Computed values

anisotropic Eliashberg theory in PBEsol predicts that VHfSi (P4/nmm, #129) has a critical temperature within the anisotropic Migdal–Eliashberg formalism of 0.0 K. anisotropic Eliashberg theory in PBEsol predicts that ordered BaMg0.25Cd0.75 (Im-3m, #229) has a critical temperature within the anisotropic Migdal–Eliashberg formalism of 0.2 K. anisotropic Eliashberg theory in PBEsol predicts that RaNa2 (P63/mmc, #194) has a critical temperature within the anisotropic Migdal–Eliashberg formalism of 0.0 K. anisotropic Eliashberg theory in PBEsol gives Rh3Tc2Li (P-6m2, #187) a critical temperature within the anisotropic Migdal–Eliashberg formalism of 4.2 K. anisotropic Eliashberg theory in PBEsol predicts that Ti2TaO (R-3m) has a critical temperature within the anisotropic Migdal–Eliashberg formalism of 1.3 K. anisotropic Eliashberg theory in PBEsol predicts that Al4ZrCa (R-3m, #166) has a critical temperature within the anisotropic Migdal–Eliashberg formalism of 0.0 K. anisotropic Eliashberg theory in PBEsol gives BaPd2P2 (P4/mmm) a critical temperature within the anisotropic Migdal–Eliashberg formalism of 0.2 K. anisotropic Eliashberg theory in PBEsol gives AlTc2Si2 (I4/mmm, #139) a critical temperature within the anisotropic Migdal–Eliashberg formalism of 8.5 K. anisotropic Eliashberg theory in PBEsol predicts that PaN2 (Fm-3m, #225) has a critical temperature within the anisotropic Migdal–Eliashberg formalism of 1.4 K. anisotropic Eliashberg theory in PBEsol predicts that AlIr2Y (R-3m, #166) has a critical temperature within the anisotropic Migdal–Eliashberg formalism of 1.3 K. anisotropic Eliashberg theory in PBEsol gives NbOs3 (Pm-3m) a critical temperature within the anisotropic Migdal–Eliashberg formalism of 8.6 K. anisotropic Eliashberg theory in PBEsol predicts that OsTi2 (I4/mmm, #139) has a critical temperature within the anisotropic Migdal–Eliashberg formalism of 0.8 K.